PdTe (palladium monotelluride) in F-43m | rSCAN (remark: doubtful) | mean magnitude of the group velocity on the Fermi surface: 7.546 10⁵ m/s
InAl5As4P2 in P3m1 | PBEsol | frequency of the lowest Γ-point optical mode (negative values denote imaginary frequencies): 38.98 cm-1
AgNi4Sn in F-43m | r2SCAN (remark: without LO-TO splitting) | highest-frequency Γ mode without LO–TO splitting: 350 cm-1
Sn5Se6 in R-3m, (0001) plane strained biaxially by -1% | rev-vdW-DF2 | volume: 27 Å^3/atom